* Ni₇Pt₂ [P3̄1m]: EAM (force field) G_VRH 70.54 GPa, Young's modulus E in the Hill approximation 188.8 GPa, elastic modulus C11 311.3 GPa, elastic modulus C12 152.8 GPa, elastic modulus C13 125.6 GPa, elastic modulus C33 320.2 GPa
* Ru₇Ni₃ [P6̄m2]: PET-OMat-S (machine-learned potential) G_VRH 126.5 GPa, Young's modulus E in the Hill approximation 326.0 GPa, elastic modulus C11 440.4 GPa, elastic modulus C12 164.5 GPa, elastic modulus C13 160.5 GPa, elastic modulus C33 466.9 GPa
* Fe₆AlGaSi₄ [P6/mmm]: HSE (remark: doubtful) G_VRH 85.21 GPa, Young's modulus E in the Hill approximation 209.4 GPa, elastic modulus C11 292.0 GPa, elastic modulus C12 70.79 GPa, elastic modulus C13 31.41 GPa, elastic modulus C33 306.0 GPa
* Sr2MoCdO6 [Fm-3m]: SevenNet-l3i5 (machine-learned potential) G_VRH 14.61 GPa, Young's modulus E in the Hill approximation 42.15 GPa, elastic modulus C11 205.5 GPa, elastic modulus C12 81.42 GPa, elastic modulus C44 1.97 GPa, Poisson's ratio (Voigt–Reuss–Hill average) 0.443
* RuPd2Au6 [Immm]: PET-OMat-S (machine-learned potential) G_VRH 32.53 GPa, Young's modulus E in the Hill approximation 90.88 GPa, Poisson's ratio (Voigt–Reuss–Hill average) 0.397, longitudinal acoustic velocity (polycrystalline average) 3.412 km/s, shear sound speed (polycrystalline) 1.412 km/s, elastic Debye temperature θD 185.3 K
* Al₂ZrTaN₄ [P2/m]: SevenNet-0 (machine-learned potential) G_VRH 146.6 GPa, Young's modulus E in the Hill approximation 378.4 GPa, Poisson's ratio (Voigt–Reuss–Hill average) 0.290, longitudinal acoustic velocity (polycrystalline average) 8.015 km/s, shear sound speed (polycrystalline) 4.357 km/s, elastic Debye temperature θD 665.8 K
* Ta7Ru [I4/mmm]: PET-OMat-S (machine-learned potential) G_VRH 58.67 GPa, Young's modulus E in the Hill approximation 160.6 GPa, elastic modulus C11 277.1 GPa, elastic modulus C12 173.9 GPa, elastic modulus C13 160.3 GPa, elastic modulus C33 283.7 GPa
* Ti₂Pt₃ [Cmcm]: EAM (force field) G_VRH 41.12 GPa, Young's modulus E in the Hill approximation 115.1 GPa, Poisson's ratio (Voigt–Reuss–Hill average) 0.399, longitudinal acoustic velocity (polycrystalline average) 4.157 km/s, shear sound speed (polycrystalline) 1.703 km/s, elastic Debye temperature θD 228.0 K